First-principles data

Crystal  System  Theory  Shortest nonbonded distance from H of the adsorbed species to Mo of the substrate surface [angstrom]  Largest Cl-H bond length change, adsorbed minus free molecule [angstrom]
substrate-free MoS2 monolayer with sulfur vacancies on 1/16 of its top-face S sites and adsorbed HCl  intact molecule, surface coverage 0.72 nm^-2  r2SCAN+rVV10  3.26  0.015